{"compound": "W", "space_group": "Im-3m, #229", "system": "Zr_W at the 1/2⟨111⟩ screw dislocation, b = 1/2⟨111⟩, line direction ⟨111⟩, defect spacing of 8.2 Å along the line", "method": "DFT (PBEsol)", "remark": "the same calculation in r2SCAN missed its lab check", "dislocation binding energy Eb (Eb > 0 means attraction) [eV]": 0.12}
{"compound": "Ge", "space_group": "Fd-3m, #227", "system": "substitutional Cu on the Ge site at the 90° Shockley partial dislocation, Burgers vector 1/6⟨112⟩, line along ⟨110⟩, glide plane (111), core structure: glide set, with the double-period reconstruction, one defect per 16.1 Å of line", "method": "DFT (r2SCAN)", "remark": "this method missed its lab check in Si", "dislocation binding energy with the Fermi level at the middle of the band gap, positive if attractive, defect charge -2 in the bulk and -1 at the dislocation core [eV]": 1.12, "binding energy to the dislocation in charge state -1 (positive = attractive) [eV]": 1.04}
{"compound": "Cu", "space_group": "Fm-3m, #225", "system": "Cu-site Ru impurity at the 60° dislocation (b = 1/2⟨110⟩), b = 1/2⟨110⟩, line direction ⟨110⟩, slip plane (111), defect spacing of 7.6 Å along the line", "method": "RPBE on PBEsol geometries", "remark": "the same calculation in r2SCAN missed its lab check", "dislocation binding energy Eb (Eb > 0 means attraction) [eV]": 0.03}
{"compound": "Mo", "space_group": "Im-3m, #229", "system": "Y replacing Mo at a ⟨100⟩ dislocation of edge character, b = ⟨100⟩, line direction ⟨011⟩, slip plane (011), defect spacing of 8.9 Å along the line", "method": "DFT (PBEsol)", "remark": "the same calculation in r2SCAN missed its lab check in other metals", "dislocation binding energy Eb (Eb > 0 means attraction) [eV]": 2.49}